A surface Ta atom (bonded to 5 N, and to C of the adsorbate; 0.6 Å below the adsorbate-free surface's top heavy atom; one of 3 alike) beside intact adsorbed hexafluorobutadiene on bare cubic TaN(100), distorted (coverage 0.65 per nm²) was studied in RPBE ΔSCF on r²SCAN+rVV10 geometries (remark: its lab check passed, but had no case like this; the thin slab distorts; the surface is metastable, as it has a lower form; the slab is probably too thin, so it may be 0.4 eV off; its calibration, in a metal, may not carry over; at best metastable, as a reacted form is lower), where its EB(Ta 4f7/2) (EF = 0, calibrated to one experimental line) equals 23.59 eV.